First-principles data

Na2(NO2)(NO3) in C2 | GGA-PBEsol | net magnetization 0.00 Bohr magnetons per atom
MgSnF4 in P-1 | r2SCAN+rVV10 | mean atomic volume 13.0 Å³ per atom